Simulation summary

KSbO<sub>3</sub> (space group R-3, No. 148)
functional: r²SCAN shifted to the HSE06 gap
refractive index extrapolated to infinite wavelength: 1.74
optical permittivity ε<sub>opt</sub>: 3.02
real part of the complex refractive index at 589 nm: 1.76
birefringence Δn at long wavelengths: 0.036
birefringence (λ = 589 nm): 0.040
V-number: 42

L12 TaRh3 (space group Pm-3m)
functional: r²SCAN
remark: metallic, and in good metals electrons carry most of the heat
Wiedemann–Franz electronic thermal conductivity at 300 K: 87 W/(m·K)
Pugh ratio (K/G): 1.74
longitudinal sound velocity: 6.00 km/s
transverse acoustic velocity: 3.43 km/s
average elastic wave velocity v<sub>m</sub>: 3.81 km/s
θ<sub>D</sub>: 466 K
minimum lattice contribution to the thermal conductivity: 1.2 W/(m·K)

Nb2Ru5CuB2 (space group P4/mbm)
functional: r²SCAN
optical absorption per unit volume of a small spherical particle in water between 400 and 700 nm: 8.5 μm²/μm³
optical absorption per unit volume of a small spherical particle in water between 700 and 1350 nm: 3.3 μm²/μm³

SrCaZnP<sub>2</sub> (space group Cmc2<sub>1</sub>, No. 36)
functional: r²SCAN
m<sub>e</sub>*[001]: 0.37 m0
electron mass parallel to the a-axis: 0.42 m0
electron effective mass along the b axis: 5.8 m0

NaVTcS<sub>3</sub> (space group P-1, No. 2)
functional: r²SCAN shifted to the HSE06 gap
refractive index n for 589 nm light polarised at 16° to the c axis: 2.75
refractive index n at 40° from [100] (λ = 589 nm): 2.95
refractive index n at 52° from [100] (λ = 589 nm): 2.95

TeS (space group P1)
functional: r²SCAN+rVV10
stiffness coefficient c<sub>24</sub>: -5.5 GPa
stiffness coefficient c<sub>25</sub>: 0.0 GPa
stiffness coefficient c<sub>26</sub>: 0.0 GPa
stiffness coefficient c<sub>34</sub>: -3.0 GPa
stiffness coefficient c<sub>35</sub>: -1.3 GPa
stiffness coefficient c<sub>36</sub>: -0.8 GPa

Ba<sub>2</sub>CaBi<sub>2</sub>CuF<sub>14</sub> (space group C2/c, No. 15)
functional: r²SCAN+U
distance to the convex hull: 54 meV/atom
theoretical density: 5.64 g/cc
formation energy per atom including spin-orbit coupling: -3.153 eV atom⁻¹

Sc<sub>4</sub>CuAu<sub>3</sub> (space group R-3m, No. 166)
functional: r²SCAN
ρλ product along the least favorable axis: 12.6 ×10⁻¹⁶ Ω m²

SrNb<sub>5</sub>O<sub>13</sub> (space group Pbcm, No. 57)
functional: r²SCAN
enthalpy of formation: -2.97 eV atom⁻¹

Rb<sub>2</sub>SeCl<sub>4</sub> (space group I4/mmm, No. 139)
functional: r²SCAN+rVV10
effective mass of electrons: 0.92 m0

RbAgPu<sub>2</sub>Cl<sub>8</sub> (space group P2/m, No. 10)
functional: r²SCAN+rVV10 shifted to the HSE06 gap
refractive index n at 41° from [100] (λ = 589 nm): 1.69
n<sub>b</sub>(589 nm): 1.77
refractive index n for 589 nm light polarised at 47° to the c axis: 1.80

BaNb<sub>2</sub>O<sub>6</sub> (space group Pbam, No. 55)
functional: r²SCAN
stiffness coefficient c<sub>11</sub>: 193 GPa
stiffness coefficient c<sub>12</sub>: 97.4 GPa
stiffness coefficient c<sub>13</sub>: 118 GPa
stiffness coefficient c<sub>22</sub>: 133 GPa
stiffness coefficient c<sub>23</sub>: 64.2 GPa
stiffness coefficient c<sub>33</sub>: 372 GPa

RbUO<sub>3</sub>I (space group P2<sub>1</sub>/m, No. 11)
functional: r²SCAN+rVV10
electron effective mass along the b axis: 7.2 m0

Ra<sub>2</sub>NpS<sub>4</sub> (space group Pbam, No. 55)
functional: r²SCAN+rVV10
fully spin-polarised energy range at the top of the valence band: 0.78 eV
opposite-spin conduction band edge above the CBM: 0.92 eV

Ni<sub>3</sub>Bi<sub>2</sub>Se<sub>2</sub> (space group C2/m, No. 12)
functional: r²SCAN
average Bader volume per Ni atom: 12.9 Å^3
average Bader volume per Bi atom: 25.2 Å^3
average Bader volume per Se atom: 23.8 Å^3

SrRu2Ge3 (space group Cmcm)
functional: r²SCAN
average Bader volume per Sr atom: 18.8 Å^3
average Bader volume per Ru atom: 18.7 Å^3
average Bader volume per Ge atom: 18.2 Å^3